First-principles data

1. P21/c ZrO2 with 3.12% of the cations replaced by Y and 3.12% by V, fully relaxed Zr30YVO64 supercell, one special quasi-random structure: r2SCAN+rVV10 (remark: not checked against measurements) pseudocubic lattice parameter, shortest axis 5.134 Å, length of the middle pseudocubic axis 5.215 Å, long-axis lattice parameter of the pseudocubic cell 5.318 Å
2. indium gallium oxide (amorphous, 1 In per 5 Ga), O atom (neighbours Ga at 1.89 Å (which has 4 O), Ga at 1.89 Å (4 O), Ga at 1.91 Å (5 O)), quenched structure 1, no defects: r2SCAN ΔSCF (remark: not checked against measurements; a learned potential made the glass) O 1s core-level shift (CLS) from the mean O binding energy in the pristine film 0.22 eV
3. Ge-H cleavage in Ge(GeH3)(OH)2-H by F⁻ (Ge cluster model, aqueous), 3 additional explicit H₂O, etchant at 1 mol L⁻¹, associative reaction path: ωB97M-V/C-PCM//B3LYP-D4 (remark: this method missed its lab check) product-complex free energy at 25 °C, referenced to the free reactants -5.9 kJ mol⁻¹
4. adsorbate-free Si(001)-(2x1), band of the wag of SiH2 bonded to Ge and Si (one mode per cell) at the reacting site after the step Si2H6(g) → Si2H5* + H* (at neighbouring atoms of two dimers in one row (bare Si and bare Ge)), 2.4 nm² supercell: PBEsol (remark: the product may have lower forms) harmonic normal-mode frequency 620 cm⁻¹
5. Hf0.5Zr0.5O2:Lu (Pca2₁, 6.25% cation-site substitution, 1.56% of O sites vacant for charge balance), Hf15Zr15Lu2O63 SQS (one configuration), (111) film, in-plane strain 0% biaxial, single domain, long axis labelled 1, polarization axis labelled 3 with its sense taken from the fluorite parent: r2SCAN (remark: not checked against measurements) out-of-plane d33,f of a substrate-clamped film -1.83 pm/V
6. aqueous cleavage of the Si-O bond of C6H18O3Si3 (SMILES C[Si]1(C)O[Si](C)(C)[O:2][Si:1](C)(C)O1, between its mapped atoms) by water, extra explicit H2O: 3, medium: pure water, mechanism: direct with no adduct: PBE0-D3(BJ)/SMD//B3LYP-D4 (remark: this method missed its lab check) ΔG of the reactant complex vs. separated reactants (25 °C) 21.5 kJ mol⁻¹, activation free energy with respect to the isolated reactants at 25 °C (Si–O scission with new Si–O bond formation and 4 H transfers) 140.0 kJ mol⁻¹, product-complex free energy at 25 °C, referenced to the free reactants 17.2 kJ mol⁻¹
7. wurtzite AlN with Zn on 16.7% of the cation sites and Ta on 8.33% of the cation sites, stress-free, one quasi-random Al36Zn8Ta4N48 cell: HSE06 (remark: the same calculation in r2SCAN+rVV10 missed its lab check) electromechanical coupling coefficient k_t² 7.4 %
8. gas-phase reaction GaCl2I → GaClI + Cl: a collision-limit estimate on r2SCAN-D4//PBE0-D3(BJ) (remark: not checked against measurements) upper-bound log10 k(p→∞) at 200 °C, with k in s⁻¹ -25.5, upper-bound log10 k(p→∞) at 300 °C, with k in s⁻¹ -18.1, upper-bound log10 k(p→∞) at 400 °C, with k in s⁻¹ -12.8
9. initially clean Ru(0001) surface with Cl at a coverage of 11.9 × 10¹⁴ cm⁻², recoil ejection of Cl from the surface, 2.976 eV primary knock-on atom Cl in the topmost position, 1 Cl–Ru bond to the slab, directed along the normal toward vacuum, 0.76 nm² cell, 0 K, one simulation: r2SCAN molecular dynamics largest force drawing Cl back toward the surface 1.51 eV/Å, upward shift of the chlorine atom where the force is largest 0.56 Å, zenith angle of the direction of travel as the ejected Cl clears the surface 1 °, E_∥ of Cl as it clears the surface 0.00 eV, slab kinetic energy as the Cl atom clears the surface 0.08 eV, Δr_max of the slab atoms as the ejected Cl comes clear 0.11 Å
10. m-HfO2, Si-O pair (Si_{Hf}–O_{i}), charge +1, spin 1/2, about C1 symmetry, nucleus: Hf with 7 O at 2.05 to 2.21 Å, 2.98 Å from the atom with the most spin: PBEsol on HSE06 geometries (remark: the isotropic part lacks core polarization) A_iso(¹⁷⁷Hf) 7.84 MHz, ¹⁷⁷Hf dipolar HFC A_dip (A∥ = A_iso + 2A_dip) 1.69 MHz
11. isolated Ti⁰–Sb⁰ atom pair, lowest state found, referenced to the free atoms: scalar-relativistic Hartree-Fock (remark: not checked against measurements) interaction energy ΔE_int at 0.25 Å 11437.1 eV, interaction energy ΔE_int at 0.3 Å 7385.7 eV, interaction energy ΔE_int at 0.35 Å 4980.1 eV, interaction energy ΔE_int at 0.4 Å 3495.4 eV, interaction energy ΔE_int at 0.45 Å 2539.8 eV, interaction energy ΔE_int at 0.5 Å 1895.4 eV
12. InGaZnO4 (P2/m), Hf-vacancy pair (Hf_{In}–V_{Ga}), Ga and Zn ordered in rows, charge -1, spin 1/2, on the In site with 6 O at a mean 2.19 Å, about C1 symmetry, nucleus: Zn with 4 O at 1.95 to 2.00 Å, 1.96 Å from the atom with the most spin, the lower in isotropic coupling's size of 2 such: r2SCAN on HSE06 geometries eQV_zz/h (⁶⁷Zn) 11.0 MHz, spin density integrated over the atom's Voronoi cell 0.016 electrons
13. amorphous 10:1:1 indium-gallium-zinc oxide, In atom (bonded to 6 O; 3.03 Å from the defect) at interstitial H (charge +1; as a hydroxyl; nearest metals In at 2.6 Å, In at 2.7 Å, In at 2.7 Å, Ga at 2.9 Å and In at 3.0 Å): r2SCAN (remark: such values missed their lab check, which had only other elements; a learned potential made the glass) C_Q(¹¹⁵In) 200 MHz, asymmetry η_Q of the quadrupole coupling tensor 0.05
14. indium gallium oxide (amorphous, 1 In per 2 Ga), O atom (bonded to 2 In and 1 Ga; 2.70 Å from the defect) at interstitial H (charge -1; as a hydroxyl; nearest metals In at 2.4 Å, In at 2.7 Å, In at 2.7 Å, In at 2.8 Å and In at 3.0 Å): r2SCAN (remark: not checked against measurements; a learned potential made the glass; it may ionize in a larger cell; metals trap two of the electrons, and in HSE06 such forms are almost never as stable as charge +1; includes a lasting rearrangement of the glass; without the cell's charged background, about 0.2 eV higher per unit of positive charge; with the core hole its sign may differ) initial-state O 1s binding energy relative to the average for oxygen in the defect-free film 0.17 eV, initial-state O 1s core-level binding energy shift relative to the same atom in the defect-free structure -0.05 eV
15. bare C54-TiSi2(001), surface Ti atom (bonded to 7 Si, and to O of the adsorbate; level with the adsorbate-free surface's top heavy atom) beside intact adsorbed acetone, coverage 0.64 per nm²: r2SCAN+rVV10 (remark: the thin slab distorts; the surface is metastable, as it has a lower form) minimum bond distance r_min(Ti–Si) 2.56 Å, distance from Ti to its farthest bonded Si neighbor 2.95 Å, Ti–O bond length to the adsorbate 2.22 Å
16. an isolated pair of neutral Ti and Ru atoms, lowest electronic state found, head-on collision, by centre-of-mass energy: scalar-relativistic CCSD(T) (remark: not checked against measurements; less sure, as one determinant describes the pair poorly) minimum approach distance at an energy of 1 eV 1.470 Å, minimum approach distance at an energy of 3 eV 1.432 Å, minimum approach distance at an energy of 10 eV 1.341 Å
17. interstitial oxygen near the interface between amorphous SiO2 and the underlying amorphous InGaZnO4, a-InGaZnO4 side, 3.0 Å from interface 2, nearest neighbors 1 In and 1 O (q = +1), 3 In (q = -2): HSE06 (remark: one site in one model; one charge is only metastable; the glass itself may hold the carrier; includes a wider rearrangement of the stack; this method missed its lab check; includes rebonding) mass-weighted structural difference between the equilibrium geometries in charge states 0 and -1 22.2 amu^½ Å
18. gas-phase reaction Al(C2H5)Cl2 → AlHCl2 + C2H4: optB88-vdW//PBE0-D3(BJ) (remark: the same calculation in ωB97M-V missed its lab check on main-group barriers) ΔH‡ at 298 K for one step 135.8 kJ mol⁻¹
19. a-SiO2 with an OH site density of 4.1 sites/nm², reaction Mo(CO)6 → Mo(CO)5* + CO at a full inhibitor layer of 1,3-dimethylimidazol-2-ylidene (bound by IMe + H* → C5H9N2*; 0.7 per nm²), 1.45 nm² surface unit cell: r2SCAN+rVV10 (remark: an unconfirmed saddle; one patch of a glass that a learned potential made; the slab has a lower form) d_TS(Mo–O), reacting atoms 2.64 Å, d_TS(Mo–C), reacting atoms 2.64 Å
20. N on O's site in amorphous In2O3, at an O site originally bonded to In at 2.04 Å, In at 2.05 Å, In at 2.10 Å, Fermi level at the conduction band minimum, against ½N2 and ½O2: HISS (remark: a learned potential made the glass; not checked against measurements, and a related check on crystals missed; one site in one model; may include the glass's own relaxation) ΔE_f (charge +1) 5.18 eV, ΔE_f (charge -1) 3.98 eV
21. Sc-doped wurtzite GaN with Sc on 50% of cation sites, film orientation (0001), 0% biaxial strain, single quasi-random Ga24Sc24N48 supercell, mono-domain: LDA (remark: not checked against measurements) elastic tensor component C11 270 GPa, elastic tensor component C12 160 GPa, elastic tensor component C13 136 GPa, elastic tensor component C33 138 GPa, elastic tensor component C44 83 GPa
22. pristine TiN (100) facet, surface Ti atom (bonded to 5 N, and to O of the adsorbate; level with the adsorbate-free surface's top heavy atom) beside intact adsorbed N2O, adsorbed at an areal density of 0.86/nm²: PBEsol ΔSCF on r2SCAN+rVV10 geometries (remark: its lab check passed, but had no case like this; at best metastable, as a reacted form is lower) titanium 2p3/2 core-electron binding energy shift (ΔCEBE) from the same level in the substrate 0.33 eV
23. ethylcyclopentadienyl adsorbates on iridium (211), 1.09 nm² surface supercell: rev-vdW-DF2 (remark: not checked against measurements; a forced packing, past saturation) E_form per adsorbate (mean, 3.7 nm⁻², reference states CH4(g), H2(g)) 5.37 eV
24. isolated In⁰–Os⁰ atom pair, lowest state identified, negative values mean the osmium end is negative: scalar-relativistic r2SCAN electric dipole moment μ(r = 0.9 Å) 2.50 D, electric dipole moment μ(r = 1 Å) 3.07 D, electric dipole moment μ(r = 1.1 Å) 2.83 D, electric dipole moment μ(r = 1.2 Å) 2.18 D, electric dipole moment μ(r = 1.3 Å) 1.61 D, electric dipole moment μ(r = 1.4 Å) 1.12 D
25. a-Al2O3 with an OH site density of 7.2 sites/nm², imidazole adsorbed, 10 Pa gas pressure, 1.11 nm² cell: transition-state theory on optB88-vdW//r2SCAN+rVV10 (remark: not checked against measurements; one patch of a glass that a learned potential made; the slab has a lower form) common logarithm of the fraction of sites occupied by the intact molecule at equilibrium at 250 °C, disregarding reactions 0.0
26. amorphous Ga-Zn oxide (Ga:Zn = 1:1), O atom (bonded to 2 Ga and 1 Zn; to 2 Ga and 2 Zn without the defect; 3.19 Å from the defect) at interstitial H (charge -1; as a hydroxyl; nearest metals Ga at 2.5 Å, Ga at 2.5 Å, Zn at 2.5 Å, Zn at 2.6 Å and Zn at 2.8 Å): LAK on r2SCAN geometries (remark: such values missed their lab check; a learned potential made the glass; metals trap two of the electrons, and in HSE06 such forms are almost never as stable as charge +1) ¹⁷O C_Q 4.43 MHz
27. an intermediate of the gas-phase oxidative addition Mo(CO)5 + SiH4 → MoH(SiH3)(CO)5, singlet, with both the old and the new bonds: ωB97M-V//ωB97X-D3(BJ) (remark: not checked against measurements) 298 K enthalpy referenced to the isolated reactants -80.2 kJ mol⁻¹
28. a regular Si-N bond near the interface of nitrided SiO2 on the polar faces of 4H-SiC, 0.3 Å into the amorphous SiO2 from interface 1, the Si face, (0001), of 4H-SiC against nitrided SiO2, total charge 0, reaction: Si-N + H2 → Si-H + H-N: r2SCAN (remark: one path at one site in one model; not checked against measurements) E_IS − E(site⁰) − E(H2, gas) 0.58 eV, E_FS relative to neutral site + H2(g) 1.33 eV
29. WCl5 adsorbed on the clean Si-Co-Si-terminated CoSi2(111) surface, coverage 0.91 per nm², reacted: split into WCl2 (on Co and Si), 2 × Cl (on Si) and Cl (on Co and Si), 3 W-Cl bonds opened: rev-vdW-DF2 (remark: not checked against measurements; other products may be lower) reactive chemisorption energy, gas-phase reference (negative = exothermic) -4.18 eV
30. SiO2 on Si(111), Si atom (bonded to 3 O at 1.62 to 1.66 Å and 1 Si at 2.55 Å; 1.4 Å from the defect's centre; 5.1 Å into the amorphous SiO2 from the interface) at an O vacancy (charge 0; 3.8 Å into the amorphous SiO2 from the interface) in a stack: HSE06 ΔSCF (remark: atoms' shifts narrowly missed their lab check; one small model of the interface; the frozen core made Si's shifts 12% too large in test molecules; includes this model's interface dipole) Si 2p binding energy shift with respect to the average in the interior of defect-free silicon 3.37 eV
31. gaseous GaMe2(NEt2), name: (diethylamido)dimethylgallium: binary-encounter-Bethe (BEB) theory on Hartree-Fock orbitals with an ωB97M-V threshold (remark: not checked against measurements) total electron-impact ionization cross section Q_ion(8 eV) 0.0529 Å², total electron-impact ionization cross section Q_ion(10 eV) 0.459 Å², total electron-impact ionization cross section Q_ion(12 eV) 1.07 Å², total electron-impact ionization cross section Q_ion(15 eV) 2.71 Å², total electron-impact ionization cross section Q_ion(20 eV) 7.58 Å², total electron-impact ionization cross section Q_ion(30 eV) 14.6 Å²
32. pristine (010) facet of Pnma NiSi (smallest lattice constant b), surface Si atom (bonded to 4 Ni and Si, and to Ru of the adsorbate; 0.1 Å above the adsorbate-free surface's top heavy atom) beside reacted RuCp2 (rearranged), adsorbed at an areal density of 0.89/nm²: r2SCAN ΔSCF on r2SCAN+rVV10 geometries (remark: its lab check passed, but had no case like this; the thin slab distorts; the surface is metastable, as it has a lower form; other products may be lower) Fermi-referenced Si 2p3/2 XPS binding energy calibrated to a single measured peak 99.48 eV, silicon 2p3/2 core-electron binding energy shift (ΔCEBE) from the same level in the substrate -0.08 eV, initial-state term of ΔE_B(Si 2p3/2) relative to the substrate line 0.07 eV, Si 2p3/2 final-state shift vs. the substrate line -0.15 eV